Compound & Symmetry & Case & Theory & Remark & Result \\
\hline
rhombohedral Y₈C₃NSe₄ & R3̄m, #166 & - & DFT (PBEsol) & - & ΔHf -1.41 eV/atom \\
cubic ZrRuIrAl & F4̄3m, #216 & Co-on-Ru substitution, 1 in 8 & DFT-LDA & doubtful & net spin magnetisation per cell 0.400 Bohr magnetons; largest single-site spin moment (m_max) 0.365 Bohr magnetons \\